Simulation summary

RbCuScF6 (P312) by GGA-PBEsol → R(589 nm) 4.724 %, refractive index at 589 nm 1.555, extinction coefficient k at 589 nm 0.000, refractive index at 193 nm 1.597, extinction coefficient k at 193 nm 0.042
Sc5Ag4Tl (P4/mmm) by PET-OMat-S (machine-learned potential) → formation enthalpy -0.28 eV/atom
Nb3Cr (P63/mmc, No. 194) by r2SCAN-L → formation enthalpy 0.16 eV/atom
NbW2AlC2 (P63/mmc, No. 194) by sX-LDA (remark: doubtful: the average over energy may be far from the value at the Fermi level itself, and can even change the other way) → density of states N(E) averaged over approximately E_F ± 0.4 eV 0.452 states/eV per atom
ZrTaSn2Se8 (P2/m) by rev-vdW-DF2 → formation enthalpy -0.67 eV/atom
IrNi3Co6Al2 (P3m1, No. 156) by HSE06 (remark: doubtful: it includes the strain energy of another functional's geometry) → formation enthalpy -0.22 eV/atom
NiCu4 (P42/m, No. 84) by EAM (force field) → mean atomic volume 11.7 Å³/atom
In5N3As2 (C2, No. 5) by HSE06 → formation enthalpy 0.01 eV/atom
PdPt2Sb2 (R-3m, No. 166) by r²SCAN → density of states N(E) averaged over approximately E_F ± 0.2 eV 0.356 states/eV per atom
La2GaTe (P4/mmm, No. 123) by AM05 → density of states N(E) averaged over approximately E_F ± 0.2 eV 0.732 states/eV per atom, mean magnitude of the group velocity on the Fermi surface 3.681 10⁵ m/s, energy relative to the Cmcm phase 72.45 meV per atom
Nb5Mo (P-3m1, No. 164) by MS0 → density of states N(E) averaged over approximately E_F ± 0.2 eV 1.249 states/eV per atom
L12 NbAl3 by LDA → density of states N(E) averaged over approximately E_F ± 0.2 eV 0.554 states/eV per atom, mean magnitude of the group velocity on the Fermi surface 5.309 10⁵ m/s
SiP2O6F2 (P-3, No. 147), -1.5% biaxial strain in the (0001) plane by rev-vdW-DF2 → E_strained − E_unstrained 2.566 meV per atom, half-trace of the in-plane stress tensor (compression negative) -2.086 GPa
ZnCoTe2 (P-4m2) by r2SCAN+rVV10 → mean atomic volume 26.2 Å³/atom
MoRuIrO6 (P3m1, No. 156) by HSE06 → calculated band gap 0.00 eV
Pb5HgS6 (C2/m, No. 12), +1.6% biaxial strain in the (001) plane by GGA-PBEsol → E_strained − E_unstrained 2.652 meV per atom, half-trace of the in-plane stress tensor (compression negative) 1.124 GPa